Computed values

r²SCAN ΔSCF on r²SCAN+rVV10 geometries gives a surface Ru atom (bonded to 6 Al and 4 Ru, and to N of the adsorbate; 0.2 Å above the adsorbate-free surface's top heavy atom; one of 2 alike) beside intact adsorbed SiH(NMe2)3 on pristine RuAl(110) (areal coverage of 1.00 per square nanometer) (remark: its lab check passed, but had no case like this; at best metastable, as a reacted form is lower) a core-level Ru 3d5/2 binding-energy shift (relative to the substrate's own line) of 0.16 eV, an initial-state part of the Ru 3d5/2 shift (relative to the substrate's own line) of 0.27 eV and a final-state (screening) part of the Ru 3d5/2 shift (relative to the substrate's own line) of -0.11 eV.